Simulation summary

| Formula | Space group | Case | Method | Remark | Result |
|---|---|---|---|---|---|
| SnZn$_2$Cs$_2$Te$_4$ | C2/m | - | PBEsol | doubtful | m$_e$* 0.36 mₑ |
| Na3In2GaO6 | C2/m | - | r²SCAN | - | average volume per atom 12 Å³/atom |
| Ni$_2$PtTa | I4/mmm | - | MACE-MPA-0 (machine-learned potential) | - | average volume per atom 14 Å³/atom |
| SnGe | P$\bar{6}$m2 | - | PBEsol | - | electronic density of states near the Fermi level (within about 0.2 eV) 0.053 states/eV per atom |
| Al$_2$Ga$_2$In$_3$Sb$_7$ | I$\bar{4}$m2 | - | r²SCAN | - | m$_e$* 0.04 mₑ |
| ThMgLi$_2$Te$_4$ | P2/m | - | PET-OMat-S (machine-learned potential) | - | heat of formation -1.0 eV per atom |
| AuSbSn | F$\bar{4}$3m | - | r²SCAN | - | heat of formation 0.0 eV per atom |
| In$_3$PSb$_2$ | Imm2 | - | r²SCAN | - | lowest zone-center optical phonon frequency (negative if imaginary) 43.28 cm⁻¹; mean κ$_{lat}$ (T = 300 K) 12.29 W/m·K; Tr(κ$_L$)/3 at room temperature with zero isotopic mass variance 12.35 W/m·K |
| Mo$_4$NbV | P$\bar{3}$m1 | - | PET-OMat-S (machine-learned potential) | - | Voigt–Reuss–Hill shear modulus 81.01 GPa; isotropic Young's modulus in the Voigt–Reuss–Hill (VRH) scheme 217.2 GPa; C11 332.2 GPa; C12 166.2 GPa; C13 186.5 GPa; C33 304.7 GPa |
| GaScN$_2$ | P2/m | - | vdW-DF-cx | - | calculated lowest direct band-gap energy E$_{dir}$ 1.224 eV |
| TiNbS | P4/nmm | - | r2SCAN+D3(BJ) | - | cell length a 3.311 angstrom; lattice constant c 8.954 angstrom; density ρ 5.847 g/cc; average nearest-neighbor distance 2.509 angstrom; average distance between S and its 5 nearest neighbours 2.495 angstrom |
| Ba4ZnCd | Cmmm | -3% biaxial strain in the (001) plane | HSE06 | - | electronic density of states near the Fermi level (within about 0.2 eV) 0.858 states/eV per atom; strain energy 8.639 meV per atom; average in-plane stress (tensile positive) -1.039 GPa |
| RbNaOsO4 | I-4 | - | MACE-MPA-0 (machine-learned potential) | - | lowest zone-center optical phonon frequency (negative if imaginary) 75.91 cm⁻¹ |
| Al$_2$Ti$_6$As | P$\bar{6}$2m | - | HSE06 | doubtful: it includes the strain energy of another functional's geometry | heat of formation -0.5 eV per atom |
| Ta3NbCo4Ge4 | P-43m | - | LDA | - | average volume per atom 15 Å³/atom |
| AgAl4Si | R-3m | - | r²SCAN | - | calculated bandgap energy 0.0 eV |
| Bi$_3$SbTe$_4$I$_4$ | P3m1 | - | HSE06+D3(BJ) | - | harmonic mean of the directional hole effective masses 0.825 mₑ; Voigt–Reuss–Hill shear modulus 16.21 GPa; isotropic Young's modulus in the Voigt–Reuss–Hill (VRH) scheme 40.52 GPa; C11 58.20 GPa; C12 15.30 GPa; C13 15.84 GPa |
| SrMgAu2Ga2 | P-3m1 | - | PET-OMAD-S (machine-learned potential) | - | Voigt–Reuss–Hill shear modulus 31.59 GPa; isotropic Young's modulus in the Voigt–Reuss–Hill (VRH) scheme 81.47 GPa; C11 139.0 GPa; C12 67.16 GPa; C13 29.26 GPa; C33 84.28 GPa |
| AgSr$_2$O$_2$I | R$\bar{3}$m | cell parameters taken from Sr$_2$AgO$_2$Br | GW (G0W0@r2SCAN) | - | calculated lowest direct band-gap energy E$_{dir}$ 4.145 eV |
| SnSiSe$_4$ | I$\bar{4}$ | - | r²SCAN | doubtful | harmonic mean of the directional hole effective masses 0.711 mₑ |
| LaLuC$_2$ | R$\bar{3}$m | cell parameters taken from LuLaO$_2$ | r2SCAN+rVV10 | doubtful | ⟨v$_F$⟩ 2.623 10⁵ m/s |
| O1-nickel dioxide | P$\bar{3}$m1 | - | DSH | - | calculated lowest direct band-gap energy E$_{dir}$ 2.812 eV |
| Zr$_6$TiHf | Cmmm | - | SOGGA | - | electronic density of states near the Fermi level (within about 0.2 eV) 1.576 states/eV per atom |
| La2RuAgC | P4/mmm | - | r²SCAN | - | product of resistivity and electron mean free path along the c direction 11.15 10⁻¹⁶ Ω m² |